formula, system, functional, remark, "difference in mean electrostatic potential at the atomic sites (layer 5 minus layer 4, counted from the bottom) [mV]", Δn_e transferred upwards from layer 4 to layer 5 [×10¹² cm⁻²]
a 5-layer stack of BN in Ab Bc Ab Bc Ca stacking, "sites lettered from the bottom, anions in capitals", r2SCAN+rVV10, not checked against measurements, 93.9, -2.94